First-principles data

compound; symmetry; method; lowest q = 0 optical phonon frequency ν_opt (minus sign if imaginary) [cm⁻¹]
GeSSeSn; P4/mmm, No. 123; MACE-MPA-0 (machine-learned potential); -141.4